{"compound": "Sc2W2C3", "space_group": "C2/m", "system": "(001) surface, 10.3 Å film", "method": "DFT-LDA", "remark": "doubtful: it includes the strain energy of another functional's geometry", "surface energy [J/m2]": 2.51}
{"compound": "ZnGaNO", "space_group": "Pmc21", "system": "(010) surface, 5.6 Å film", "method": "SevenNet-0 (machine-learned potential)", "surface energy [J/m2]": 1.04}
{"compound": "RbCrF6", "space_group": "R-3", "system": "(11-20) face, 7.5 Å thin film", "method": "rMS-RPBEl", "remark": "doubtful: it includes the strain energy of another functional's geometry", "surface energy [J/m2]": -0.02}
{"compound": "TiV2", "space_group": "P63/mmc", "system": "(10-10) face, 8.7 Å thin film", "method": "SOGGA", "remark": "doubtful: it includes the strain energy of another functional's geometry", "surface energy [J/m2]": 2.33}
{"compound": "SrYSe2F", "space_group": "P4/nmm", "system": "(100) face, 8.1 Å thin film", "method": "PET-MAD-S 1.6+D3(BJ) (machine-learned potential)", "surface energy [J/m2]": 0.84}
{"compound": "palladium silicide", "space_group": "Fm-3m", "system": "(111) face, 13.1 Å thin film", "method": "DFT (PBEsol)", "surface energy [J/m2]": 1.12}
{"compound": "Nb5Al3", "space_group": "I4/mcm", "system": "(101) face, 11.3 Å thin film", "method": "r²SCAN+D3(BJ)-ATM", "surface energy [J/m2]": 2.53}
{"compound": "Ti3MoCo2", "space_group": "P4/mmm", "system": "(101) face, 8.6 Å thin film", "method": "HISS", "remark": "doubtful: it includes the strain energy of another functional's geometry", "surface energy [J/m2]": 2.78}
{"compound": "Ca2ZnN2", "space_group": "I4/mmm", "system": "(100) face, 5.3 Å thin film", "method": "DFT-LDA", "surface energy [J/m2]": 1.63}
{"compound": "CoNi", "space_group": "P-6m2", "system": "(11-20) face, 3.7 Å thin film", "method": "DFT-LDA", "remark": "doubtful: it includes the strain energy of another functional's geometry", "surface energy [J/m2]": 3.11}
{"compound": "BaPd2Al5", "space_group": "Immm", "system": "(010) face, 11.0 Å thin film", "method": "HSE06 hybrid DFT", "remark": "doubtful: it includes the strain energy of another functional's geometry", "surface energy [J/m2]": 1.17}
{"compound": "La2YNi", "space_group": "Pnma", "system": "(110) face, 8.6 Å thin film", "method": "HSE06 hybrid DFT", "remark": "doubtful: it includes the strain energy of another functional's geometry", "surface energy [J/m2]": 0.89}
{"compound": "HfAu5Zn4", "space_group": "P4/mmm", "system": "(110) face, 4.4 Å thin film", "method": "r2SCAN meta-GGA", "surface energy [J/m2]": 1.03}
{"compound": "MgYScAl", "space_group": "F-43m", "system": "(110) face, 7.5 Å thin film", "method": "HSE06 hybrid DFT", "remark": "doubtful: it includes the strain energy of another functional's geometry", "surface energy [J/m2]": 1.19}
{"compound": "IrCo", "space_group": "I41/amd", "system": "(001) face, 3.7 Å thin film", "method": "HISS", "remark": "doubtful: it includes the strain energy of another functional's geometry", "surface energy [J/m2]": 2.29}
{"compound": "RbTlZn2Sb2", "space_group": "P-3m1", "system": "(11-20) face, 9.0 Å thin film", "method": "DFT-LDA", "remark": "doubtful: it includes the strain energy of another functional's geometry", "surface energy [J/m2]": 0.53}
{"compound": "CoPd2Ni", "space_group": "R3m", "system": "(11-20) face, 6.6 Å thin film", "method": "r2SCAN meta-GGA", "surface energy [J/m2]": 1.77}
{"compound": "PbCdSnS3", "space_group": "P3m1", "system": "(11-20) surface, 4.0 Å film", "method": "r2SCAN meta-GGA", "surface energy [J/m2]": 0.14}
{"compound": "LaFe2PN", "space_group": "Cmcm", "system": "(100) face, 5.6 Å thin film", "method": "DFT (PBEsol)", "surface energy [J/m2]": 1.99}
{"compound": "barium sulfate", "space_group": "Pnma", "system": "(100) face, 4.4 Å thin film", "method": "vdW-DF3-opt1", "remark": "doubtful: it includes the strain energy of another functional's geometry", "surface energy [J/m2]": 0.55}
{"compound": "In2Te", "space_group": "C2/m", "system": "(001) surface, 12.4 Å film", "method": "r2SCAN meta-GGA", "remark": "doubtful: it includes the strain energy of another functional's geometry", "surface energy [J/m2]": -0.09}
{"compound": "PdCuZnAl", "space_group": "P4mm", "system": "(110) face, 10.7 Å thin film", "method": "r2SCAN meta-GGA", "surface energy [J/m2]": 1.31}
{"compound": "In4P3As", "space_group": "R3m", "system": "(11-20) face, 8.4 Å thin film", "method": "HSE06 hybrid DFT", "surface energy [J/m2]": 0.62}
{"compound": "Mg2CdHgTe4", "space_group": "P3m1", "system": "(11-20) face, 6.9 Å thin film", "method": "vdW-DF2", "remark": "doubtful: it includes the strain energy of another functional's geometry", "surface energy [J/m2]": 0.31}
{"compound": "Y2ScGe2", "space_group": "P4/mbm", "system": "(100) surface, 7.3 Å film", "method": "r2SCAN meta-GGA", "surface energy [J/m2]": 1.58}
{"compound": "La2Ru2Ga2C", "space_group": "C2/m", "system": "(100) surface, 12.9 Å film", "method": "r2SCAN meta-GGA", "surface energy [J/m2]": 1.72}
{"compound": "potassium dichloroiodate(I)", "space_group": "P63/mmc", "system": "(11-20) face, 7.5 Å thin film", "method": "SevenNet-0 (machine-learned potential)", "surface energy [J/m2]": 0.09}
{"compound": "Fe4CoPdNi2", "space_group": "I4mm", "system": "(100) surface, 9.0 Å film", "method": "DFT (PBEsol)", "surface energy [J/m2]": 2.60}
{"compound": "ScZrRh2", "space_group": "Fm-3m", "system": "(110) surface, 11.4 Å film", "method": "HSEsol", "remark": "doubtful: it includes the strain energy of another functional's geometry", "surface energy [J/m2]": 1.61}
{"compound": "sodium nickelate", "space_group": "Pmmn", "system": "(010) face, 11.3 Å thin film", "method": "DFT (PBEsol)", "surface energy [J/m2]": 0.13}
{"compound": "CdHg4SSe4", "space_group": "I-4m2", "system": "(100) surface, 4.3 Å film", "method": "PET-OMat-S (machine-learned potential)", "surface energy [J/m2]": 0.11}
{"compound": "scheelite-type lithium scandium tetrafluoride", "system": "(001) face, 10.0 Å thin film", "method": "DFT-LDA", "remark": "doubtful: it includes the strain energy of another functional's geometry", "surface energy [J/m2]": 0.80}